Calculated properties

compound  space group  system  method  remark  formation energy [eV]
BaIn6Pt4  No. 187  neutral indium antisite on the platinum site (8-fold site), 33-atom cell, from the pure elements  optB88-vdW  doubtful: it includes the strain energy of another functional's geometry  1.5